Computed values

## grain boundary diffusion of Si along the Σ5 (310)[001] symmetric tilt grain boundary in fcc Cu
RPBE results
remark: the same calculation in r2SCAN missed its lab check
[001] diffusion activation energy, migration plus any defect formation: 0.57 eV
[1-30] diffusion activation energy, migration plus any defect formation: 1.05 eV
minimum activation energy over directions, referenced to bulk diffusion: -0.99 eV
activation energy in the easiest direction minus the bulk value, plus the segregation energy: -1.30 eV

## O diffusion along the Σ13 (510)[001] symmetric tilt grain boundary in bcc Mo
RPBE results
remark: the same calculation in r2SCAN missed its lab check
[001] diffusion activation energy, migration plus any defect formation: 0.58 eV
[1-50] diffusion activation energy, migration plus any defect formation: 2.23 eV

## O GB diffusion in fcc Rh (along the Σ3(112)[1-10] STGB)
RPBE results
remark: the same calculation in r2SCAN missed its lab check
[1-10] diffusion activation energy, migration plus any defect formation: 0.46 eV
[11-1] diffusion activation energy, migration plus any defect formation: 1.26 eV
minimum activation energy over directions, referenced to bulk diffusion: -0.87 eV
activation energy in the easiest direction minus the bulk value, plus the segregation energy: -1.77 eV

## Al self-diffusion along the Σ3 (111)[1-10] symmetric tilt grain boundary in fcc Al
RPBE results
remark: the same calculation in r2SCAN missed its lab check
[1-10] diffusion activation energy, migration plus any defect formation: 1.15 eV
[11-2] diffusion activation energy, migration plus any defect formation: 1.15 eV
minimum activation energy over directions, referenced to bulk diffusion: -0.09 eV